DFT results

| Crystal | Method | Remark | Result |
|---|---|---|---|
| an O vacancy holding one H in amorphous Ga-Sn-Zn oxide (Ga:Sn:Zn = 1:2:4) | HSE06 (relaxed in HSE06) | a learned potential made the glass; not checked against measurements; leaves out levels buried in the valence band; some of its traps are shallow in r2SCAN, and may ionise in a larger cell | standard deviation among sites of the filled Kohn-Sham defect level, charge state -1 0.22 eV |
| oxygen vacancy (V_O) in amorphous gallium tin oxide with Ga:Sn = 1:1 | HSE06 | a learned potential made the glass; probably too shallow; leaves out levels buried in the valence band; some of its traps are shallow in r2SCAN, and may ionise in a larger cell | standard deviation among sites of the filled Kohn-Sham defect level, charge state 0 0.50 eV |
| hydrogen interstitial (H_i) in a-In-Al-Zn-O with In:Al:Zn = 3:1:2 | HISS | a learned potential made the glass; not checked against measurements; leaves out levels buried in the valence band; some of its traps are shallow in r2SCAN, and may ionise in a larger cell | spread (standard deviation) across sites of the occupied Kohn–Sham defect state for a hydroxyl next to two trapped electrons, charge state -1 0.51 eV |